At the harmonic transition-state theory on r²SCAN+rVV10//rev-vdW-DF2 level, MoO(C2H5)Cl2* → MoO(C2H4)Cl2* + H* on Mo(110) (remark: the same calculation in rev-vdW-DF2 missed its lab check on barriers) shows a 200 °C forward rate constant, log10(k/s⁻¹) of 8.9, a 300 °C forward rate constant, log10(k/s⁻¹) of 9.6, a 400 °C forward rate constant, log10(k/s⁻¹) of 10.1 and a log10 of the site-normalized backward rate constant in s⁻¹ at unit coverages, 300 °C of 2.7.

According to harmonic transition-state theory on RPBE//rev-vdW-DF2, the reaction Ti(N(CH3)2)2Cl2* + SiH3* → Ti(N(CH3)2)2Cl* + SiH3Cl* on Si-terminated C54-TiSi2(111) has a log10 of the forward rate constant in site⁻¹ s⁻¹ at 200 °C and unit coverages of -0.4, a log10 of the forward rate constant in site⁻¹ s⁻¹ at 300 °C and unit coverages of 1.8 and a log10 of the forward rate constant in site⁻¹ s⁻¹ at 400 °C and unit coverages of 3.4.

At the harmonic transition-state theory on rev-vdW-DF2 level, the dissociation step *Al(CH2CHCH2)(CH3) → *Al(CH3) + *CH2CHCH2 on the (110) facet of NiAl terminated by both Al and Ni (remark: this method missed its lab check on barriers; no saddle was found on the path) shows a 200 °C forward rate constant, log10(k/s⁻¹) of 10.5, a 300 °C forward rate constant, log10(k/s⁻¹) of 10.9, a 400 °C forward rate constant, log10(k/s⁻¹) of 11.2 and a log10 of the site-normalized backward rate constant in s⁻¹ at unit coverages, 300 °C of 10.9.

According to harmonic transition-state theory on rev-vdW-DF2, the reaction Mo((CH3)3CN)2(HN(CH3)2)(NH2)* → Mo((CH3)3CN)2(NH2)* + HN(CH3)2* on Mo/N-terminated β-Mo2N(001) (remark: this method missed its lab check on barriers; the program warned about an electronic state; the barrier may be too low, as DFT didn't follow the whole path) has a 200 °C forward rate constant, log10(k/s⁻¹) of 9.8, a 300 °C forward rate constant, log10(k/s⁻¹) of 10.2, a 400 °C forward rate constant, log10(k/s⁻¹) of 10.5 and a log10 of the site-normalized backward rate constant in s⁻¹ at unit coverages, 300 °C of 4.3.

According to harmonic transition-state theory on r²SCAN+rVV10//rev-vdW-DF2, the reaction SiH2Cl2* → SiHCl2* + H* on Ni/Si-terminated NiSi(111) (remark: the same calculation in rev-vdW-DF2 missed its lab check on barriers) has a 200 °C forward rate constant, log10(k/s⁻¹) of 10.0, a 300 °C forward rate constant, log10(k/s⁻¹) of 10.3, a 400 °C forward rate constant, log10(k/s⁻¹) of 10.5, a log10 of the site-normalized backward rate constant in s⁻¹ at unit coverages, 300 °C of -1.9 and a log10 γ at 300 °C, γ = reaction probability per gas-surface collision of -2.0.

At the harmonic transition-state theory on rev-vdW-DF2 level, CH3NH_ad → CH3N_ad + H_ad on δ-Ni2Si (100) (Ni-terminated, axes b < a < c) (remark: this method missed its lab check on barriers) shows a 200 °C forward rate constant, log10(k/s⁻¹) of -0.6, a 300 °C forward rate constant, log10(k/s⁻¹) of 1.8, a 400 °C forward rate constant, log10(k/s⁻¹) of 3.5 and a log10 of the site-normalized backward rate constant in s⁻¹ at unit coverages, 300 °C of 4.7.

At the harmonic transition-state theory on RPBE//rev-vdW-DF2 level, the reaction Al(dmap)* → Al* + dmap* on Ni(111) (dmap: 1-dimethylamino-2-propoxide) (remark: DFT didn't follow the whole path) shows a 200 °C forward rate constant, log10(k/s⁻¹) of -16.6, a 300 °C forward rate constant, log10(k/s⁻¹) of -11.6, a 400 °C forward rate constant, log10(k/s⁻¹) of -8.1 and a log10 of the site-normalized backward rate constant in s⁻¹ at unit coverages, 300 °C of 7.7.

At the harmonic transition-state theory on r²SCAN+rVV10//rev-vdW-DF2 level, the elementary step COOH* + * → CO2* + H* on TaSi2(10-12) with Si termination (remark: the same calculation in rev-vdW-DF2 missed its lab check on barriers) shows a 200 °C forward rate constant, log10(k/s⁻¹) of 6.2, a 300 °C forward rate constant, log10(k/s⁻¹) of 7.4 and a 400 °C forward rate constant, log10(k/s⁻¹) of 8.3.

According to harmonic transition-state theory on rev-vdW-DF2, CHCCHC* → CCHCC* + H* on Ir(211) (remark: this method missed its lab check on barriers) has a 200 °C forward rate constant, log10(k/s⁻¹) of 3.2, a 300 °C forward rate constant, log10(k/s⁻¹) of 5.0, a 400 °C forward rate constant, log10(k/s⁻¹) of 6.3 and a log10 of the site-normalized backward rate constant in s⁻¹ at unit coverages, 300 °C of 4.9.

According to harmonic transition-state theory on rev-vdW-DF2, the reaction CH2NH2* → CH2* + NH2* on Cu(111) (remark: this method missed its lab check on barriers) has a 200 °C forward rate constant, log10(k/s⁻¹) of -0.7, a 300 °C forward rate constant, log10(k/s⁻¹) of 1.7, a 400 °C forward rate constant, log10(k/s⁻¹) of 3.4 and a log10 of the site-normalized backward rate constant in s⁻¹ at unit coverages, 300 °C of 5.3.

At the harmonic transition-state theory on r²SCAN+rVV10//rev-vdW-DF2 level, the elementary step cyclo[CH(O)CHCH2CHCHCH]* + O* -> cyclo[CCH(O)CHCHCHCH2]* + OH* on the Rh(211) surface (remark: the same calculation in rev-vdW-DF2 missed its lab check on barriers; the slab's lower magnetic state isn't used) shows a log10 of the forward rate constant in site⁻¹ s⁻¹ at 200 °C and unit coverages of 2.8, a log10 of the forward rate constant in site⁻¹ s⁻¹ at 300 °C and unit coverages of 4.6, a log10 of the forward rate constant in site⁻¹ s⁻¹ at 400 °C and unit coverages of 5.9 and a log10 of the site-normalized backward rate constant in s⁻¹ at unit coverages, 300 °C of -1.4.

At the harmonic transition-state theory on RPBE//rev-vdW-DF2 level, the reaction CH* → C* + H* on Si-terminated NiSi2(111) shows a 200 °C forward rate constant, log10(k/s⁻¹) of -3.6, a 300 °C forward rate constant, log10(k/s⁻¹) of -0.6, a 400 °C forward rate constant, log10(k/s⁻¹) of 1.5 and a log10 of the site-normalized backward rate constant in s⁻¹ at unit coverages, 300 °C of 6.9.

At the harmonic transition-state theory on r²SCAN+rVV10//rev-vdW-DF2 level, the reaction WH2Cp2* → WH2(cyclo[CCHCHCHCH])(Cp)* + H* on W(110) (remark: the same calculation in rev-vdW-DF2 missed its lab check on barriers; it probably has a faster way to split) shows a 200 °C forward rate constant, log10(k/s⁻¹) of 6.0, a 300 °C forward rate constant, log10(k/s⁻¹) of 7.3, a 400 °C forward rate constant, log10(k/s⁻¹) of 8.3, a log10 of the site-normalized backward rate constant in s⁻¹ at unit coverages, 300 °C of -1.4 and a log10 γ at 300 °C, γ = reaction probability per gas-surface collision of 0.0.

At the harmonic transition-state theory on rev-vdW-DF2 level, the reaction SiHCl2* → SiCl2* + H* on Si-terminated ZrSi2(021) (axes c < a < b) (remark: this method missed its lab check on barriers; the barrier may be too low, as DFT didn't follow the whole path) shows a 200 °C forward rate constant, log10(k/s⁻¹) of 9.0, a 300 °C forward rate constant, log10(k/s⁻¹) of 9.7, a 400 °C forward rate constant, log10(k/s⁻¹) of 10.1 and a log10 of the site-normalized backward rate constant in s⁻¹ at unit coverages, 300 °C of 6.1.

At the harmonic transition-state theory on RPBE//rev-vdW-DF2 level, CH3C(C)C(C)CH2* + O* → CH3C(C)C(C)CH* + OH* on Ru(10-11) shows a log10 of the forward rate constant in site⁻¹ s⁻¹ at 200 °C and unit coverages of -5.8, a log10 of the forward rate constant in site⁻¹ s⁻¹ at 300 °C and unit coverages of -2.5, a log10 of the forward rate constant in site⁻¹ s⁻¹ at 400 °C and unit coverages of -0.1 and a log10 of the site-normalized backward rate constant in s⁻¹ at unit coverages, 300 °C of 3.1.

According to harmonic transition-state theory on r²SCAN+rVV10//rev-vdW-DF2, the reaction Al(CH3)I2* → Al(CH3)I* + I* on Al-terminated γ-TiAl(110) (remark: the same calculation in rev-vdW-DF2 missed its lab check on barriers; the slab's lower magnetic state isn't used) has a 200 °C forward rate constant, log10(k/s⁻¹) of 12.0, a 300 °C forward rate constant, log10(k/s⁻¹) of 12.0, a 400 °C forward rate constant, log10(k/s⁻¹) of 12.0, a log10 of the site-normalized backward rate constant in s⁻¹ at unit coverages, 300 °C of 11.9 and a log10 γ at 300 °C, γ = reaction probability per gas-surface collision of 0.0.

According to harmonic transition-state theory on r²SCAN+rVV10//rev-vdW-DF2, PH2* → PH* + H* on Co(0001) (remark: the same calculation in rev-vdW-DF2 missed its lab check on barriers; the saddle is mainly another motion than the bond's breaking) has a 200 °C forward rate constant, log10(k/s⁻¹) of 10.8, a 300 °C forward rate constant, log10(k/s⁻¹) of 11.2, a 400 °C forward rate constant, log10(k/s⁻¹) of 11.4 and a log10 of the site-normalized backward rate constant in s⁻¹ at unit coverages, 300 °C of 8.3.

At the harmonic transition-state theory on optB88-vdW//rev-vdW-DF2 level, the reaction AlCl* + H* → Al* + HCl* on Al-terminated θ-CuAl2(001) (remark: the same calculation in rev-vdW-DF2 missed its lab check on barriers; only an estimate, as no saddle converged) shows a log10 of the forward rate constant in site⁻¹ s⁻¹ at 200 °C and unit coverages of -0.4, a log10 of the forward rate constant in site⁻¹ s⁻¹ at 300 °C and unit coverages of 2.2, a log10 of the forward rate constant in site⁻¹ s⁻¹ at 400 °C and unit coverages of 4.0 and a log10 of the site-normalized backward rate constant in s⁻¹ at unit coverages, 300 °C of 13.1.

At the harmonic transition-state theory on RPBE//rev-vdW-DF2 level, the elementary step Al(CH3)2BrCl* + * → Al(CH3)2Br* + Cl* on Al3Ti(110) with Al termination (remark: the path may rise further; only an estimate, as no saddle converged; further bonds break past the saddle) shows a 200 °C forward rate constant, log10(k/s⁻¹) of 5.2, a 300 °C forward rate constant, log10(k/s⁻¹) of 6.5 and a 400 °C forward rate constant, log10(k/s⁻¹) of 7.4.

At the harmonic transition-state theory on rev-vdW-DF2 level, the reaction Ru(CH3NC(CH3)NCH2)(Me-amd)(CO)2* → Ru(Me-amd)(CO)2* + CH3NC(CH3)NCH2* on Ru/Si-terminated CsCl-type RuSi(110) (Me-amd: N,N'-dimethylacetamidinate) (remark: this method missed its lab check on barriers) shows a 200 °C forward rate constant, log10(k/s⁻¹) of 4.0, a 300 °C forward rate constant, log10(k/s⁻¹) of 5.7, a 400 °C forward rate constant, log10(k/s⁻¹) of 7.0 and a log10 of the site-normalized backward rate constant in s⁻¹ at unit coverages, 300 °C of -2.3.

At the harmonic transition-state theory on r²SCAN+rVV10//rev-vdW-DF2 level, the Langmuir–Hinshelwood step H2* + Cl* → HCl* + H* on Si-terminated tetragonal WSi2(112) (remark: the same calculation in rev-vdW-DF2 missed its lab check on barriers) shows a log10 of the forward rate constant in site⁻¹ s⁻¹ at 200 °C and unit coverages of -2.5, a log10 of the forward rate constant in site⁻¹ s⁻¹ at 300 °C and unit coverages of -0.5, a log10 of the forward rate constant in site⁻¹ s⁻¹ at 400 °C and unit coverages of 0.9 and a log10 of the site-normalized backward rate constant in s⁻¹ at unit coverages, 300 °C of 8.4.

According to harmonic transition-state theory on optB88-vdW//rev-vdW-DF2, the reaction (EtCp)* → cyclo[C(CHCH3)CHCHCHCH]* + H* on Al/Ir-terminated IrAl(110) (remark: the same calculation in rev-vdW-DF2 missed its lab check on barriers) has a 200 °C forward rate constant, log10(k/s⁻¹) of 10.6, a 300 °C forward rate constant, log10(k/s⁻¹) of 11.0, a 400 °C forward rate constant, log10(k/s⁻¹) of 11.2 and a log10 of the site-normalized backward rate constant in s⁻¹ at unit coverages, 300 °C of 7.1.

At the harmonic transition-state theory on optB88-vdW//rev-vdW-DF2 level, scission of surface-bound CH3C into surface-bound CH3 and a carbon adatom on the Si termination of CoSi2(111) (remark: the same calculation in rev-vdW-DF2 missed its lab check on barriers; the surface itself rearranges) shows a 200 °C forward rate constant, log10(k/s⁻¹) of -8.8, a 300 °C forward rate constant, log10(k/s⁻¹) of -5.1, a 400 °C forward rate constant, log10(k/s⁻¹) of -2.5 and a log10 of the site-normalized backward rate constant in s⁻¹ at unit coverages, 300 °C of -0.6.

At the harmonic transition-state theory on rev-vdW-DF2 level, HBr* dissociation into Br* and H* on the Si-terminated (10-11) surface of hexagonal MoSi2 (remark: this method missed its lab check on barriers) shows a 200 °C forward rate constant, log10(k/s⁻¹) of 11.6, a 300 °C forward rate constant, log10(k/s⁻¹) of 11.6, a 400 °C forward rate constant, log10(k/s⁻¹) of 11.6 and a log10 γ at 300 °C, γ = reaction probability per gas-surface collision of -0.5.